When the band of the rock of CH3 bonded to Si (mixed with the motion of the slab's own bonds; the 3rd highest in wavenumber of 3 such; one mode per cell) at the reacting site after the step O-H* + SiMe3Cl → O-SiMe3* + HCl on amorphous SiO2 surface carrying 4.1 × 10¹⁴ OH/cm² (cell area 1.5 nm²) is calculated with rev-vdW-DF2 (remark: not checked against measurements; one small patch, and a learned potential made the glass; the product may have lower forms; less sure, as it couples to atoms that were held), the infrared intensity (per cell, field normal to the surface) is 0.9 km/mol.